crystal, system, theory, remark, (0/-1) charge transition level above the VBM of In₀.₅Ga₀.₅As [eV], (0/-2) charge transition level above the VBM of In₀.₅Ga₀.₅As [eV], (-1/-2) charge transition level above the VBM of In₀.₅Ga₀.₅As [eV]
As vacancy with added F near the interface of Al₂O₃ on cation-terminated In₀.₅Ga₀.₅As(001), "d = 2.0 Å into In₀.₅Ga₀.₅As, measured from interface 1 (Al₂O₃ on the upper, cation-terminated (001) face of In₀.₅Ga₀.₅As)", HSE06 hybrid DFT, one site in one model; one charge is only metastable; this method missed its lab check, 1.43, 1.18, 0.93